[B3LYP-D4/C-PCM] first intermediate in the aqueous cleavage of the Si-H bond of SiH2(OH)-H by F⁻, 3 further explicit waters, etchant at 1 mol/L, associative path; at this point: adduct: r(Si–H_leaving) = 1.493 angstrom, silicon–fluorine distance in the new bond = 1.780 angstrom, bond angle between the newly attached and departing groups = 90 degrees